With r²SCAN+rVV10, we obtain for In3P2 in R-3m a magnetization M of 0.00 Bohr magnetons per atom. Calculations on Sr4CoP3 in P21/m with r2SCAN meta-GGA yield a magnetization M of 0.00 Bohr magnetons per atom. With r²SCAN+rVV10, we obtain for Y5Si3C in P63/mcm a magnetization M of 0.00 Bohr magnetons per atom. With r²SCAN+rVV10, we obtain for SrY2Te4 in Pnma a magnetization M of 0.00 Bohr magnetons per atom. With r²SCAN+rVV10, we obtain for TlH3Br4 in R-3c a magnetization M of 0.00 Bohr magnetons per atom. With r2SCAN meta-GGA, we obtain for Li8PtS6 in R-3 a magnetization M of 0.00 Bohr magnetons per atom. Calculations on Ir2SiO7 in P2 with r²SCAN+rVV10 yield a magnetization M of 0.00 Bohr magnetons per atom. With r2SCAN meta-GGA, we obtain for Sc5MgSi in P-1 (remark: the magnetic order is undecided) a magnetization M of 0.00 Bohr magnetons per atom. With r2SCAN meta-GGA, we obtain for Sr2NbMoO6 in P4/mbm a magnetization M of 0.00 Bohr magnetons per atom. With r2SCAN meta-GGA, we obtain for Pd2HfO6 in Pc a magnetization M of 0.00 Bohr magnetons per atom. With r²SCAN+U, we obtain for Cu3HfO5 in P-1 a magnetization M of 0.00 Bohr magnetons per atom. With r²SCAN+rVV10, we obtain for Pd3InAs3 in Pm a magnetization M of 0.00 Bohr magnetons per atom.